Computed values

crystal & space group & system & functional & remark & result \\
\hline
(100)-oriented tetragonal Ni$_2$PtMo surface & I$\bar{4}$m2 & 5.4 Å slab & HSE06 & doubtful: it includes the strain energy of another functional's geometry & specific surface energy 2.78 J m⁻² \\
(11$\bar{2}$0)-oriented trigonal CoFe$_2$ surface & P$\bar{3}$m1 & 7.9 Å slab & r2SCAN & - & ⟨d$_{NN}$⟩ 2.412 angstrom; slab thickness d between the centres of the outermost atoms 6.199 angstrom; smallest interatomic separation 2.379 angstrom \\
(11$\bar{2}$0)-oriented rhombohedral GaZnAu$_6$Ba$_2$ surface & R$\bar{3}$m & 10.3 Å slab & PBEsol & doubtful & D(E) averaged from about 0.2 eV below to about 0.2 eV above E$_F$ 0.369 states/eV per atom \\
orthorhombic CdRb$_2$FCl$_3$ & Immm & - & HSE06 & - & formation energy from the elements -1.97 eV per atom \\
Ca2ZnSn & P4/mmm & neutral Sn-on-Zn antisite, 32-atom cell & rev-vdW-DF2 & - & D(E) averaged from about 0.4 eV below to about 0.4 eV above E$_F$ 0.453 states/eV per atom \\
Hf3VS8 & P2/m & - & r2SCAN+D3(BJ) & - & D(E) averaged from about 0.4 eV below to about 0.4 eV above E$_F$ 0.239 states/eV per atom; spin polarization ratio near the Fermi energy 73.66 %; maximum spin magnetic moment on a single atom 1.227 μ_B \\
(101)-oriented tetragonal RhCr$_8$ surface & I4/mmm & 5.4 Å slab & PBEsol & - & work function Φ 4.29 eV \\
FeNi2 & I4/mmm & (110) surface, 5.2 Å film & r2SCAN+rVV10 & - & net magnetic moment μ 1.50 Bohr magnetons per atom \\
tetragonal W$_7$V & P4/mmm & neutral W-site vacancy (site 2 of 4), 32-atom simulation cell & r2SCAN & - & D(E) averaged from about 0.4 eV below to about 0.4 eV above E$_F$ 0.476 states/eV per atom \\
hexagonal BiPt$_2$Sb & P$\bar{6}$m2 & - & LDA & - & D(E) averaged from about 0.4 eV below to about 0.4 eV above E$_F$ 0.500 states/eV per atom \\
tetragonal AgBSe$_2$ & I$\bar{4}$2d & - & PBEsol & - & Γ-point frequency of the computational cell's topmost phonon branch 579.8 1/cm \\
hexagonal Al$_6$Ag$_3$CuSc$_2$ & P$\bar{6}$m2 & - & OFR2 & doubtful: it includes the strain energy of another functional's geometry & formation energy from the elements -0.25 eV per atom \\
FrK2Au3Bi2 & R-3m & - & r2SCAN & - & bulk modulus K 19 GPa \\
AgBO2 & I-42d & - & HSE06 & - & formation energy from the elements -1.45 eV per atom \\
AlZnZr$_2$ & - & film, in (100) orientation,, t$_{film}$ ≈ 11 Å, surface ∥ parent {110}_tet, In replacing the outermost Al & HSE12s & - & work function Φ 4.00 eV \\
trigonal HfTe$_2$ & P$\bar{3}$m1 & Ta dopant on a Hf site, 25% Ta-doped, under -2.4% (0001) epitaxial strain & LDA (VWN) & - & D(E) averaged from about 0.4 eV below to about 0.4 eV above E$_F$ 0.402 states/eV per atom \\
monoclinic CoCaBaN$_2$ & C2/m & - & PBEsol & - & unit cell dimension a 11.97 angstrom; cell parameter along the b axis 4.903 angstrom; cell length c 8.163 angstrom; conventional unit cell angle β 130.3 ° \\
orthorhombic CSi$_4$ & Imm2 & - & PBEsol & - & formation energy from the elements 0.14 eV per atom \\
orthorhombic Y$_2$LaMg$_5$ & Fmmm & - & PBEsol & - & calculated band gap E$_g$ 0.00 eV \\
RuPt2Au & R-3m & (11-20) surface, 6.9 Å film & r2SCAN & - & work function Φ 4.97 eV \\
Ta2W2MoS10 & Cm & - & optB88-vdW & - & D(E) averaged from about 0.4 eV below to about 0.4 eV above E$_F$ 0.238 states/eV per atom \\
(001)-oriented monoclinic TiRbSe$_2$ surface & C2/c & 5.5 Å slab & HSE06 & - & maximum spin magnetic moment on a single atom 0.831 μ_B \\
hexagonal AlPtZr & P$\bar{6}$2m & - & PET-OMAD-S (machine-learned potential) & - & formation energy from the elements -1.05 eV per atom \\
tetragonal Ni$_2$FeNb & I4/mmm & vanadium dopant on a Nb site, site fraction 1/9 & r2SCAN & doubtful & unit cell dimension a 3.638 angstrom; cell length c 7.451 angstrom; mean dopant-site bond length (CN = 12) 2.551 angstrom; volume change per atom -0.905 % \\